Relaxed structures from a DFT study of Cu substituting for Ni at the coincidence interface of NiAl(110) with Si-terminated 3C-SiC(111)

They can include metastable forms and reference structures, such as a clean host or a free molecule. Learned potentials proposed many of the starting structures, and made any amorphous part.

A periodic cell (Al60C56CuNi59Si56), relaxed in r2SCAN with the first 48 atoms held:
232
Lattice="0 8.0993 0 -14.3177 0 0 -0.8607 0.5559 22.5271" pbc="T T T"
Ni -14.124 4.299 0.047
Ni -2.781 4.528 0.047
Al -9.763 6.338 0.011
Al -7.002 6.496 0.005
Ni -11.021 0.296 0.065
Ni -5.818 0.423 0.099
Ni -11.247 4.211 0.06
Ni -5.642 4.622 0.052
Ni -8.423 0.362 0.175
Si -0.983 2.911 19.941
Si -4.018 3.498 19.939
Si -2.995 0.574 19.981
Si -6.059 1.154 20.046
Si -12.248 2.318 19.992
Si -7.07 4.089 19.998
Si -10.185 4.643 19.998
Si -13.252 5.197 19.985
Si -1.98 5.768 19.963
Si -5.034 6.35 19.972
Si -8.126 6.944 19.963
Si -11.228 7.547 19.997
Si -14.271 8.115 19.969
Si -9.154 1.729 20.083
C -5.705 2.917 20.533
C -12.92 6.954 20.512
C -13.958 1.771 20.632
C -2.678 2.324 20.575
C -11.867 4.051 20.627
C -14.94 4.632 20.563
C -3.672 5.217 20.558
C -6.752 5.821 20.614
C -9.829 6.373 20.64
C -1.64 7.537 20.566
C -7.776 0.564 20.729
C -10.888 1.192 20.685
C -8.787 3.513 20.653
C -4.682 8.102 20.661
Ni -14.864 0.825 22.399
Ni -3.714 1.017 22.411
Al -13.605 2.851 22.443
Al -10.721 2.905 22.385
Al -2.242 3.004 22.447
Ni -9.293 4.966 22.406
Al -13.447 6.874 22.447
Al -7.948 3.015 22.503
Al -5.167 3.062 22.468
Al -2.092 6.977 22.46
Al -5.022 7.127 22.519
Al -1.278 0.369 1.84
Al -12.69 0.321 1.907
Al -4.178 0.414 1.942
Ni -14.18 2.362 1.924
Ni -5.644 2.443 1.939
Ni -2.779 2.418 1.883
Ni -14.105 6.415 1.864
Ni -11.238 6.387 1.931
Ni -2.697 6.46 1.938
Ni -11.267 2.32 1.971
Ni -8.463 2.376 1.974
Al -12.701 4.369 1.979
Al -9.834 4.378 1.987
Al -7.043 4.434 1.994
Al -1.282 4.415 1.959
Al -4.179 4.454 1.992
Ni -8.417 6.449 2.03
Ni -5.596 6.497 2.026
Al -9.841 0.337 2.091
Al -7.034 0.391 2.109
Ni -2.702 0.343 3.897
Ni -14.165 0.375 3.883
Al -1.309 2.374 3.945
Al -1.244 6.44 3.943
Ni -5.563 0.34 4.023
Ni -11.313 0.372 4.011
Al -12.737 2.371 3.971
Al -9.852 2.382 4.035
Al -7.001 2.393 4.047
Al -4.156 2.386 3.989
Ni -14.156 4.393 3.975
Ni -11.292 4.381 3.992
Ni -8.437 4.408 4.013
Ni -5.586 4.43 3.997
Ni -2.711 4.424 3.985
Al -12.721 6.427 3.975
Al -9.88 6.416 4.046
Al -4.128 6.441 3.996
Ni -8.436 0.352 4.107
Al -7.014 6.427 4.061
Al -1.268 0.347 5.935
Al -12.767 0.348 5.987
Al -4.103 0.345 5.986
Ni -14.188 2.386 5.977
Ni -11.305 2.376 6.014
Ni -2.721 2.388 6.028
Al -12.732 4.408 6.008
Al -4.149 4.384 6.004
Al -1.269 4.393 5.97
Ni -14.163 6.404 6.014
Ni -5.556 6.415 6.039
Ni -2.674 6.401 5.999
Al -6.969 0.35 6.065
Al -9.89 0.351 6.054
Ni -8.422 2.35 6.089
Ni -5.547 2.352 6.086
Al -9.869 4.404 6.052
Al -7.002 4.383 6.059
Ni -11.325 6.439 6.07
Ni -8.444 6.441 6.085
Ni -5.485 0.297 8.04
Ni -2.662 0.257 7.961
Ni -14.201 0.4 8.006
Ni -11.34 0.405 8.021
Ni -8.417 0.354 8.037
Al -12.77 2.39 7.976
Al -1.336 2.354 8.022
Ni -14.208 4.362 8.016
Ni -2.682 4.41 7.97
Al -4.088 6.386 8.02
Al -4.09 2.334 8.132
Al -9.89 2.388 8.083
Al -6.962 2.356 8.138
Ni -11.344 4.397 8.068
Ni -8.439 4.386 8.107
Ni -5.529 4.368 8.076
Al -12.762 6.447 8.09
Al -9.894 6.434 8.099
Al -6.975 6.404 8.069
Al -1.221 6.413 8.057
Al -12.743 0.348 10.005
Al -4.059 0.292 10.033
Al -1.309 0.314 10.019
Al -9.874 0.373 10.046
Ni -11.509 2.395 10.034
Al -4.094 4.349 10.021
Al -1.324 4.391 10.023
Al -12.746 4.49 10.018
Ni -5.442 6.392 10.024
Al -6.953 0.315 10.051
Ni -8.521 2.3 10.106
Cu -14.222 2.433 10.083
Al -9.892 4.426 10.057
Al -6.994 4.416 10.059
Ni -2.625 6.329 10.06
Ni -8.383 6.515 10.064
Ni -5.502 2.251 10.249
Ni -11.291 6.569 10.174
Ni -14.133 6.482 10.308
Ni -2.692 2.295 10.854
Si -12.196 2.296 12.325
Si -2.072 5.793 12.343
Si -5.133 6.339 12.333
Si -6.09 1.163 12.427
Si -9.139 1.736 12.379
Si -0.973 2.872 12.432
Si -13.304 5.235 12.429
Si -8.17 6.89 12.377
Si -11.207 7.441 12.413
Si -14.277 8.006 12.418
Si -3.029 0.541 12.483
Si -4.11 3.435 12.483
Si -7.157 4.027 12.495
Si -10.209 4.629 12.49
C -7.796 0.553 13.041
C -10.853 1.124 13.019
C -13.921 1.697 12.996
C -0.687 4.627 13.033
C -3.752 5.196 13.033
C -4.741 8.075 13.045
C -2.697 2.301 13.067
C -5.786 2.878 13.122
C -8.848 3.453 13.114
C -11.927 4.039 13.052
C -6.797 5.777 13.086
C -9.844 6.351 13.125
C -12.904 6.928 13.12
C -1.671 7.496 13.072
Si -7.802 0.564 14.947
Si -10.863 1.141 14.932
Si -13.932 1.716 14.922
Si -0.662 4.62 14.936
Si -3.731 5.197 14.935
Si -4.741 8.08 14.947
Si -2.695 2.304 14.97
Si -5.773 2.878 15.002
Si -8.836 3.455 14.993
Si -11.906 4.037 14.952
Si -6.787 5.779 14.962
Si -9.843 6.356 14.987
Si -12.908 6.928 14.985
Si -1.668 7.501 14.958
C -12.565 0.579 15.572
C -1.322 1.152 15.551
C -4.394 1.722 15.579
C -7.469 2.299 15.615
C -10.539 2.88 15.593
C -13.609 3.46 15.551
C -2.356 4.05 15.552
C -5.42 4.629 15.584
C -8.48 5.202 15.604
C -11.545 5.775 15.598
C -14.617 6.355 15.574
C -3.371 6.935 15.563
C -6.436 7.52 15.581
C -9.499 8.105 15.592
Si -1.324 1.157 17.448
Si -13.599 3.471 17.449
Si -2.346 4.057 17.442
Si -12.571 0.581 17.465
Si -4.392 1.728 17.477
Si -7.457 2.306 17.513
Si -10.527 2.886 17.495
Si -5.409 4.631 17.468
Si -8.474 5.2 17.483
Si -11.545 5.777 17.483
Si -14.611 6.36 17.465
Si -3.362 6.941 17.458
Si -6.427 7.526 17.471
Si -9.5 8.111 17.483
C -3.022 0.583 18.081
C -6.09 1.15 18.128
C -12.236 2.319 18.102
C -0.983 2.899 18.055
C -4.036 3.479 18.053
C -7.107 4.059 18.103
C -10.172 4.63 18.11
C -13.242 5.2 18.078
C -1.993 5.795 18.064
C -5.062 6.379 18.083
C -8.131 6.956 18.093
C -11.193 7.532 18.102
C -14.275 8.118 18.071
C -9.159 1.739 18.162

A periodic cell (Al60C56CuNi59Si56), relaxed in r2SCAN with the first 48 atoms held:
232
Lattice="0 8.0993 0 -14.3177 0 0 -0.8607 0.5559 22.5271" pbc="T T T"
Ni -14.124 4.299 0.047
Ni -2.781 4.528 0.047
Al -9.763 6.338 0.011
Al -7.002 6.496 0.005
Ni -11.021 0.296 0.065
Ni -5.818 0.423 0.099
Ni -11.247 4.211 0.06
Ni -5.642 4.622 0.052
Ni -8.423 0.362 0.175
Si -0.983 2.911 19.941
Si -4.018 3.498 19.939
Si -2.995 0.574 19.981
Si -6.059 1.154 20.046
Si -12.248 2.318 19.992
Si -7.07 4.089 19.998
Si -10.185 4.643 19.998
Si -13.252 5.197 19.985
Si -1.98 5.768 19.963
Si -5.034 6.35 19.972
Si -8.126 6.944 19.963
Si -11.228 7.547 19.997
Si -14.271 8.115 19.969
Si -9.154 1.729 20.083
C -5.705 2.917 20.533
C -12.92 6.954 20.512
C -13.958 1.771 20.632
C -2.678 2.324 20.575
C -11.867 4.051 20.627
C -14.94 4.632 20.563
C -3.672 5.217 20.558
C -6.752 5.821 20.614
C -9.829 6.373 20.64
C -1.64 7.537 20.566
C -7.776 0.564 20.729
C -10.888 1.192 20.685
C -8.787 3.513 20.653
C -4.682 8.102 20.661
Ni -14.864 0.825 22.399
Ni -3.714 1.017 22.411
Al -13.605 2.851 22.443
Al -10.721 2.905 22.385
Al -2.242 3.004 22.447
Ni -9.293 4.966 22.406
Al -13.447 6.874 22.447
Al -7.948 3.015 22.503
Al -5.167 3.062 22.468
Al -2.092 6.977 22.46
Al -5.022 7.127 22.519
Al -1.277 0.376 1.841
Al -12.691 0.33 1.908
Al -4.178 0.422 1.941
Ni -14.18 2.37 1.927
Ni -2.778 2.426 1.885
Ni -5.644 2.451 1.939
Ni -14.104 6.421 1.864
Ni -11.238 6.395 1.93
Ni -2.696 6.468 1.934
Ni -11.269 2.328 1.976
Ni -8.466 2.384 1.973
Al -12.7 4.376 1.978
Al -9.835 4.387 1.989
Al -7.044 4.442 1.994
Al -1.283 4.423 1.958
Al -4.178 4.462 1.991
Ni -8.418 6.458 2.031
Ni -5.597 6.504 2.025
Al -9.843 0.348 2.093
Al -7.035 0.401 2.108
Ni -14.165 0.396 3.888
Ni -2.702 0.36 3.897
Al -1.312 2.394 3.947
Al -1.244 6.46 3.941
Ni -11.315 0.391 4.018
Ni -5.561 0.36 4.019
Al -12.736 2.391 3.977
Al -9.856 2.403 4.042
Al -6.999 2.413 4.045
Al -4.153 2.406 3.993
Ni -14.156 4.409 3.97
Ni -11.294 4.403 3.996
Ni -8.438 4.428 4.015
Ni -2.711 4.443 3.983
Ni -5.585 4.451 3.997
Al -12.724 6.447 3.973
Al -9.88 6.437 4.044
Al -4.127 6.461 3.991
Ni -8.439 0.373 4.107
Al -7.014 6.447 4.06
Al -1.27 0.38 5.937
Al -12.769 0.385 5.995
Al -4.102 0.378 5.983
Ni -14.198 2.42 5.974
Ni -11.315 2.407 6.036
Ni -2.714 2.422 6.047
Al -12.731 4.442 6.011
Al -4.148 4.415 5.999
Al -1.27 4.429 5.965
Ni -14.163 6.442 6.014
Ni -5.55 6.445 6.033
Ni -2.676 6.436 5.994
Al -9.891 0.384 6.058
Al -6.965 0.379 6.059
Ni -8.413 2.379 6.083
Ni -5.544 2.385 6.089
Al -9.873 4.434 6.056
Al -7.002 4.413 6.057
Ni -11.326 6.475 6.056
Ni -8.447 6.471 6.083
Ni -5.485 0.331 8.035
Ni -2.664 0.301 7.959
Ni -8.404 0.385 8.033
Ni -14.208 0.455 8.003
Ni -11.344 0.454 8.04
Al -12.801 2.438 7.99
Ni -14.213 4.414 7.998
Ni -2.683 4.454 7.958
Al -4.083 6.424 8.018
Al -9.869 2.426 8.063
Al -6.958 2.393 8.142
Al -4.091 2.37 8.141
Al -1.333 2.404 8.061
Ni -11.348 4.438 8.094
Ni -8.437 4.427 8.107
Ni -5.526 4.406 8.07
Al -6.965 6.437 8.057
Al -12.769 6.497 8.082
Al -9.899 6.475 8.092
Al -1.223 6.459 8.061
Al -4.063 0.318 10.031
Al -12.802 0.409 10.005
Al -9.836 0.369 10.042
Al -6.94 0.355 10.047
Al -1.306 0.4 10.021
Al -4.088 4.388 10.02
Al -1.323 4.402 10.019
Al -12.818 4.548 10.004
Ni -5.436 6.418 10.02
Ni -8.354 6.546 10.047
Ni -8.533 2.334 10.113
Ni -14.264 2.485 10.058
Cu -11.434 2.456 10.074
Al -6.986 4.448 10.058
Al -9.87 4.527 10.063
Ni -2.613 6.36 10.066
Ni -11.334 6.637 10.147
Ni -5.494 2.296 10.266
Ni -14.182 6.557 10.318
Ni -2.743 2.312 10.851
Si -2.069 5.786 12.341
Si -5.134 6.337 12.33
Si -6.093 1.157 12.432
Si -9.143 1.727 12.387
Si -12.227 2.278 12.388
Si -0.949 2.858 12.376
Si -13.303 5.226 12.431
Si -8.173 6.883 12.368
Si -11.213 7.434 12.405
Si -14.279 7.988 12.42
Si -3.033 0.538 12.481
Si -4.109 3.43 12.485
Si -7.158 4.017 12.493
Si -10.207 4.611 12.491
C -7.8 0.545 13.042
C -10.86 1.117 13.023
C -13.932 1.675 13.016
C -0.685 4.613 13.024
C -3.753 5.192 13.028
C -4.744 8.071 13.046
C -2.686 2.299 13.052
C -5.786 2.872 13.123
C -8.847 3.443 13.119
C -11.93 4.028 13.056
C -6.799 5.771 13.08
C -9.848 6.342 13.117
C -12.903 6.917 13.123
C -1.676 7.49 13.073
Si -7.804 0.558 14.948
Si -10.866 1.135 14.939
Si -13.94 1.707 14.933
Si -0.663 4.612 14.927
Si -3.732 5.193 14.932
Si -4.742 8.076 14.946
Si -2.693 2.301 14.958
Si -5.774 2.873 15.002
Si -8.835 3.449 14.996
Si -11.908 4.031 14.958
Si -6.789 5.774 14.958
Si -9.845 6.35 14.982
Si -12.909 6.921 14.986
Si -1.671 7.496 14.958
C -2.357 4.045 15.548
C -12.567 0.572 15.576
C -1.328 1.146 15.555
C -4.393 1.719 15.575
C -7.469 2.293 15.616
C -10.539 2.874 15.596
C -13.611 3.454 15.553
C -5.421 4.625 15.582
C -8.481 5.197 15.602
C -11.545 5.769 15.599
C -14.619 6.348 15.571
C -3.374 6.93 15.563
C -6.437 7.515 15.58
C -9.501 8.099 15.591
Si -1.328 1.154 17.449
Si -13.601 3.469 17.45
Si -2.346 4.054 17.439
Si -12.572 0.577 17.468
Si -4.391 1.726 17.474
Si -7.457 2.303 17.513
Si -10.527 2.883 17.497
Si -5.41 4.629 17.467
Si -8.474 5.198 17.482
Si -11.546 5.774 17.483
Si -14.613 6.356 17.463
Si -3.363 6.938 17.457
Si -6.428 7.523 17.47
Si -9.501 8.107 17.484
C -3.024 0.581 18.082
C -6.09 1.147 18.128
C -12.237 2.317 18.103
C -0.984 2.897 18.055
C -4.036 3.477 18.052
C -7.108 4.057 18.103
C -10.172 4.627 18.11
C -13.243 5.198 18.078
C -1.994 5.792 18.063
C -5.063 6.377 18.083
C -8.132 6.953 18.093
C -11.194 7.529 18.103
C -14.276 8.115 18.071
C -9.159 1.735 18.162

A periodic cell (Al60C56CuNi59Si56), relaxed in r2SCAN with the first 48 atoms held:
232
Lattice="0 8.0993 0 -14.3177 0 0 -0.8607 0.5559 22.5271" pbc="T T T"
Ni -14.124 4.299 0.047
Ni -2.781 4.528 0.047
Al -9.763 6.338 0.011
Al -7.002 6.496 0.005
Ni -11.021 0.296 0.065
Ni -5.818 0.423 0.099
Ni -11.247 4.211 0.06
Ni -5.642 4.622 0.052
Ni -8.423 0.362 0.175
Si -0.983 2.911 19.941
Si -4.018 3.498 19.939
Si -2.995 0.574 19.981
Si -6.059 1.154 20.046
Si -12.248 2.318 19.992
Si -7.07 4.089 19.998
Si -10.185 4.643 19.998
Si -13.252 5.197 19.985
Si -1.98 5.768 19.963
Si -5.034 6.35 19.972
Si -8.126 6.944 19.963
Si -11.228 7.547 19.997
Si -14.271 8.115 19.969
Si -9.154 1.729 20.083
C -5.705 2.917 20.533
C -12.92 6.954 20.512
C -13.958 1.771 20.632
C -2.678 2.324 20.575
C -11.867 4.051 20.627
C -14.94 4.632 20.563
C -3.672 5.217 20.558
C -6.752 5.821 20.614
C -9.829 6.373 20.64
C -1.64 7.537 20.566
C -7.776 0.564 20.729
C -10.888 1.192 20.685
C -8.787 3.513 20.653
C -4.682 8.102 20.661
Ni -14.864 0.825 22.399
Ni -3.714 1.017 22.411
Al -13.605 2.851 22.443
Al -10.721 2.905 22.385
Al -2.242 3.004 22.447
Ni -9.293 4.966 22.406
Al -13.447 6.874 22.447
Al -7.948 3.015 22.503
Al -5.167 3.062 22.468
Al -2.092 6.977 22.46
Al -5.022 7.127 22.519
Al -1.28 0.371 1.839
Al -12.693 0.324 1.906
Al -4.184 0.417 1.939
Ni -14.183 2.368 1.932
Ni -5.646 2.447 1.94
Ni -2.78 2.42 1.886
Ni -14.107 6.416 1.865
Ni -11.24 6.391 1.931
Ni -2.699 6.463 1.934
Ni -11.27 2.323 1.974
Ni -8.467 2.379 1.974
Al -12.701 4.371 1.98
Al -9.838 4.381 1.99
Al -7.046 4.436 1.995
Al -1.286 4.417 1.96
Al -4.18 4.456 1.993
Ni -8.419 6.451 2.031
Ni -5.599 6.498 2.026
Al -9.841 0.341 2.089
Al -7.036 0.395 2.109
Ni -2.714 0.345 3.887
Ni -14.169 0.378 3.881
Al -1.251 6.443 3.941
Ni -5.567 0.346 4.023
Ni -11.312 0.376 4.002
Al -12.742 2.375 3.978
Al -9.86 2.388 4.042
Al -7.006 2.398 4.049
Al -4.157 2.391 3.998
Al -1.315 2.379 3.954
Ni -14.161 4.395 3.977
Ni -11.299 4.386 3.999
Ni -8.442 4.412 4.015
Ni -5.592 4.434 3.998
Ni -2.716 4.426 3.989
Al -12.725 6.431 3.975
Al -9.885 6.421 4.047
Al -4.134 6.445 3.994
Ni -8.443 0.358 4.107
Al -7.019 6.432 4.062
Al -1.293 0.356 5.907
Al -12.758 0.357 5.966
Al -4.112 0.356 5.989
Ni -14.195 2.392 5.998
Ni -11.325 2.384 6.033
Al -12.737 4.416 6.014
Al -4.158 4.391 6.003
Al -1.278 4.4 5.974
Ni -14.171 6.411 6.014
Ni -5.561 6.424 6.039
Ni -2.685 6.411 5.998
Al -9.898 0.361 6.056
Al -6.977 0.358 6.063
Ni -8.431 2.358 6.093
Ni -5.553 2.36 6.092
Ni -2.716 2.395 6.061
Al -9.876 4.411 6.055
Al -7.01 4.392 6.059
Ni -11.332 6.446 6.073
Ni -8.453 6.449 6.086
Ni -5.505 0.306 8.04
Ni -2.666 0.273 7.963
Cu -14.217 0.415 7.985
Ni -11.35 0.417 8.025
Ni -8.42 0.363 8.037
Al -12.78 2.431 8.025
Ni -14.214 4.392 8.008
Ni -2.708 4.431 7.965
Al -4.099 6.405 8.022
Al -4.107 2.344 8.142
Al -9.895 2.398 8.086
Al -6.971 2.369 8.143
Al -1.36 2.399 8.088
Ni -11.338 4.417 8.08
Ni -8.447 4.4 8.109
Ni -5.54 4.384 8.075
Al -12.756 6.443 8.1
Al -6.984 6.414 8.069
Al -1.246 6.405 8.06
Al -9.901 6.451 8.103
Al -4.073 0.298 10.034
Al -12.762 0.404 10.036
Al -9.885 0.377 10.048
Ni -11.481 2.409 10.044
Al -4.099 4.368 10.023
Al -1.318 4.387 10.031
Al -12.786 4.459 10.028
Ni -5.447 6.402 10.025
Al -6.965 0.327 10.056
Al -1.316 0.356 10.052
Ni -8.534 2.308 10.111
Ni -14.288 2.45 10.076
Al -9.902 4.449 10.063
Al -7.002 4.428 10.06
Ni -2.614 6.339 10.062
Ni -8.39 6.524 10.065
Ni -11.327 6.589 10.168
Ni -5.513 2.264 10.259
Ni -14.131 6.507 10.307
Ni -2.74 2.301 10.844
Si -12.195 2.295 12.324
Si -2.062 5.787 12.341
Si -5.127 6.338 12.333
Si -6.084 1.161 12.43
Si -9.136 1.735 12.383
Si -0.937 2.861 12.378
Si -13.295 5.236 12.431
Si -8.166 6.889 12.377
Si -11.201 7.44 12.415
Si -14.264 8.001 12.426
Si -3.026 0.542 12.483
Si -4.098 3.433 12.487
Si -7.151 4.024 12.496
Si -10.203 4.624 12.494
C -7.79 0.552 13.041
C -10.848 1.124 13.02
C -13.908 1.686 13.004
C -0.677 4.618 13.025
C -3.745 5.196 13.031
C -4.735 8.074 13.045
C -2.675 2.302 13.051
C -5.777 2.876 13.122
C -8.841 3.451 13.117
C -11.922 4.037 13.053
C -6.791 5.776 13.085
C -9.839 6.349 13.125
C -12.895 6.925 13.126
C -1.665 7.495 13.067
Si -7.797 0.562 14.948
Si -10.859 1.14 14.933
Si -13.926 1.713 14.922
Si -0.656 4.615 14.927
Si -3.726 5.196 14.934
Si -4.735 8.079 14.946
Si -2.685 2.304 14.958
Si -5.767 2.877 15.002
Si -8.83 3.454 14.995
Si -11.902 4.035 14.952
Si -6.782 5.778 14.962
Si -9.839 6.355 14.988
Si -12.902 6.926 14.988
Si -1.662 7.5 14.956
C -1.317 1.15 15.55
C -2.351 4.048 15.548
C -12.559 0.577 15.575
C -4.386 1.722 15.575
C -7.463 2.297 15.615
C -10.534 2.879 15.594
C -13.604 3.458 15.551
C -5.415 4.628 15.584
C -8.475 5.201 15.604
C -11.54 5.772 15.6
C -14.613 6.352 15.571
C -3.366 6.934 15.562
C -6.431 7.519 15.581
C -9.494 8.104 15.592
Si -1.322 1.156 17.446
Si -13.597 3.47 17.448
Si -2.342 4.056 17.439
Si -12.568 0.58 17.466
Si -4.387 1.728 17.474
Si -7.453 2.305 17.513
Si -10.524 2.885 17.496
Si -5.406 4.631 17.468
Si -8.471 5.2 17.483
Si -11.542 5.776 17.484
Si -14.609 6.358 17.463
Si -3.359 6.941 17.457
Si -6.424 7.526 17.471
Si -9.497 8.11 17.484
C -3.019 0.583 18.081
C -6.087 1.149 18.128
C -12.234 2.319 18.103
C -0.98 2.898 18.054
C -4.033 3.478 18.053
C -7.105 4.059 18.103
C -10.169 4.629 18.11
C -13.24 5.2 18.078
C -1.991 5.793 18.063
C -5.059 6.379 18.083
C -8.129 6.955 18.093
C -11.191 7.531 18.103
C -14.273 8.117 18.071
C -9.156 1.738 18.162

A periodic cell (Al60C56CuNi59Si56), relaxed in r2SCAN with the first 48 atoms held:
232
Lattice="0 8.0993 0 -14.3177 0 0 -0.8607 0.5559 22.5271" pbc="T T T"
Ni -14.124 4.299 0.047
Ni -2.781 4.528 0.047
Al -9.763 6.338 0.011
Al -7.002 6.496 0.005
Ni -11.021 0.296 0.065
Ni -5.818 0.423 0.099
Ni -11.247 4.211 0.06
Ni -5.642 4.622 0.052
Ni -8.423 0.362 0.175
Si -0.983 2.911 19.941
Si -4.018 3.498 19.939
Si -2.995 0.574 19.981
Si -6.059 1.154 20.046
Si -12.248 2.318 19.992
Si -7.07 4.089 19.998
Si -10.185 4.643 19.998
Si -13.252 5.197 19.985
Si -1.98 5.768 19.963
Si -5.034 6.35 19.972
Si -8.126 6.944 19.963
Si -11.228 7.547 19.997
Si -14.271 8.115 19.969
Si -9.154 1.729 20.083
C -5.705 2.917 20.533
C -12.92 6.954 20.512
C -13.958 1.771 20.632
C -2.678 2.324 20.575
C -11.867 4.051 20.627
C -14.94 4.632 20.563
C -3.672 5.217 20.558
C -6.752 5.821 20.614
C -9.829 6.373 20.64
C -1.64 7.537 20.566
C -7.776 0.564 20.729
C -10.888 1.192 20.685
C -8.787 3.513 20.653
C -4.682 8.102 20.661
Ni -14.864 0.825 22.399
Ni -3.714 1.017 22.411
Al -13.605 2.851 22.443
Al -10.721 2.905 22.385
Al -2.242 3.004 22.447
Ni -9.293 4.966 22.406
Al -13.447 6.874 22.447
Al -7.948 3.015 22.503
Al -5.167 3.062 22.468
Al -2.092 6.977 22.46
Al -5.022 7.127 22.519
Al -1.279 0.371 1.841
Al -12.692 0.324 1.908
Al -4.181 0.417 1.942
Ni -14.182 2.365 1.927
Ni -5.646 2.448 1.939
Ni -2.779 2.421 1.885
Ni -14.106 6.417 1.865
Ni -11.24 6.39 1.931
Ni -2.698 6.463 1.94
Ni -11.269 2.323 1.973
Ni -8.466 2.379 1.974
Al -12.702 4.372 1.979
Al -9.836 4.382 1.988
Al -7.045 4.437 1.995
Al -1.284 4.418 1.96
Al -4.18 4.457 1.992
Ni -8.418 6.453 2.031
Ni -5.598 6.5 2.028
Al -9.843 0.342 2.092
Al -7.035 0.395 2.11
Ni -14.17 0.383 3.889
Ni -2.705 0.353 3.896
Al -1.31 2.382 3.948
Al -1.248 6.448 3.947
Ni -5.564 0.347 4.029
Ni -11.317 0.379 4.013
Al -12.739 2.379 3.975
Al -9.86 2.39 4.04
Al -7.006 2.401 4.047
Al -4.158 2.394 3.991
Ni -14.16 4.399 3.973
Ni -11.295 4.39 3.991
Ni -8.443 4.416 4.013
Ni -5.587 4.437 4
Ni -2.714 4.429 3.985
Al -12.724 6.435 3.974
Al -9.884 6.425 4.046
Al -4.129 6.449 3.998
Ni -8.442 0.36 4.108
Al -7.018 6.435 4.062
Al -1.276 0.361 5.943
Al -12.77 0.364 5.988
Al -4.104 0.36 5.995
Ni -14.19 2.401 5.984
Ni -11.322 2.388 6.03
Ni -2.714 2.404 6.03
Al -12.731 4.42 6.004
Al -4.15 4.395 6.01
Al -1.278 4.409 5.973
Ni -14.163 6.419 6.013
Ni -5.557 6.426 6.038
Ni -2.684 6.416 6.002
Al -9.897 0.366 6.056
Al -6.975 0.361 6.065
Ni -8.429 2.362 6.09
Ni -5.554 2.364 6.084
Al -9.876 4.416 6.051
Al -7.011 4.396 6.055
Ni -11.33 6.454 6.071
Ni -8.452 6.455 6.085
Ni -5.499 0.311 8.047
Ni -2.666 0.283 7.989
Ni -14.196 0.417 7.994
Ni -11.35 0.421 8.024
Ni -8.421 0.37 8.039
Al -12.797 2.41 8.024
Al -1.325 2.377 8.044
Ni -14.197 4.393 7.987
Ni -2.688 4.42 7.994
Al -4.095 6.404 8.024
Al -1.224 6.432 8.045
Al -9.897 2.403 8.082
Al -6.967 2.373 8.141
Al -4.11 2.353 8.111
Ni -11.346 4.414 8.07
Ni -8.448 4.401 8.105
Ni -5.552 4.395 8.069
Al -6.99 6.423 8.065
Al -12.764 6.464 8.099
Al -9.903 6.452 8.101
Al -4.075 0.254 10.047
Al -1.254 0.292 10.012
Al -12.77 0.41 10.012
Al -9.887 0.386 10.049
Ni -11.482 2.409 10.041
Al -12.772 4.448 10.018
Al -4.137 4.418 10.025
Al -1.249 4.453 10.009
Ni -5.482 6.41 10.023
Al -6.965 0.344 10.058
Ni -8.533 2.314 10.108
Ni -14.339 2.447 10.097
Al -7.012 4.426 10.06
Al -9.903 4.451 10.058
Ni -2.605 6.331 10.063
Ni -8.394 6.534 10.065
Ni -11.316 6.591 10.171
Ni -5.473 2.265 10.266
Ni -14.08 6.489 10.326
Cu -2.705 2.34 10.475
Si -12.198 2.292 12.322
Si -2.065 5.785 12.346
Si -5.134 6.338 12.336
Si -6.085 1.16 12.434
Si -9.139 1.734 12.383
Si -0.947 2.854 12.378
Si -13.301 5.235 12.432
Si -8.169 6.888 12.378
Si -11.205 7.439 12.416
Si -14.266 8.001 12.426
Si -3.028 0.544 12.466
Si -4.095 3.426 12.464
Si -7.154 4.024 12.497
Si -10.206 4.624 12.493
C -7.794 0.552 13.041
C -10.851 1.122 13.018
C -13.91 1.686 13.005
C -11.926 4.036 13.049
C -0.682 4.614 13.024
C -3.749 5.192 13.028
C -4.738 8.073 13.047
C -2.68 2.298 13.051
C -5.778 2.877 13.12
C -8.845 3.45 13.116
C -6.796 5.775 13.087
C -9.841 6.348 13.125
C -12.897 6.923 13.128
C -1.667 7.494 13.066
Si -7.799 0.562 14.948
Si -10.861 1.139 14.933
Si -13.928 1.712 14.924
Si -0.66 4.613 14.928
Si -3.727 5.194 14.932
Si -4.736 8.078 14.947
Si -2.688 2.301 14.957
Si -5.767 2.877 15
Si -8.833 3.453 14.994
Si -11.905 4.034 14.951
Si -6.785 5.777 14.963
Si -9.841 6.353 14.988
Si -12.904 6.924 14.989
Si -1.665 7.5 14.954
C -2.353 4.047 15.55
C -12.561 0.575 15.576
C -1.318 1.149 15.551
C -4.39 1.721 15.577
C -7.465 2.297 15.614
C -10.536 2.878 15.593
C -13.606 3.457 15.551
C -5.417 4.627 15.583
C -8.478 5.2 15.605
C -11.541 5.771 15.6
C -14.615 6.35 15.571
C -3.368 6.932 15.561
C -6.433 7.518 15.581
C -9.496 8.103 15.592
Si -1.323 1.155 17.445
Si -13.598 3.47 17.448
Si -2.344 4.055 17.439
Si -12.569 0.58 17.467
Si -4.389 1.728 17.474
Si -7.454 2.305 17.512
Si -10.526 2.885 17.495
Si -5.407 4.63 17.468
Si -8.472 5.199 17.483
Si -11.543 5.775 17.484
Si -14.61 6.358 17.463
Si -3.36 6.94 17.456
Si -6.425 7.525 17.471
Si -9.498 8.11 17.484
C -3.02 0.582 18.081
C -6.088 1.149 18.128
C -12.234 2.318 18.103
C -0.981 2.898 18.055
C -4.034 3.478 18.053
C -7.105 4.058 18.103
C -10.17 4.628 18.11
C -13.241 5.199 18.078
C -1.992 5.793 18.064
C -5.06 6.378 18.083
C -8.13 6.955 18.093
C -11.191 7.531 18.103
C -14.274 8.116 18.071
C -9.157 1.738 18.162
